{"formula": "rhombohedral lanthanum aluminum oxide", "sg": "R3̄c, rhombohedral", "case": "silver-for-aluminum substitution (AgAl)", "xc": "DD-RSH-CAM", "distance from the Ag atom to its nearest neighbour, O (charge +2) [Å]": 1.93, "displacement of the Ag atom from the lattice site (charge +2) [Å]": 0.00, "distance from the Ag atom to its nearest neighbour, O (charge +1) [Å]": 1.94, "displacement of the Ag atom from the lattice site (charge +1) [Å]": 0.00, "distance from the Ag atom to its nearest neighbour, O (charge 0) [Å]": 2.05, "displacement of the Ag atom from the lattice site (charge 0) [Å]": 0.00}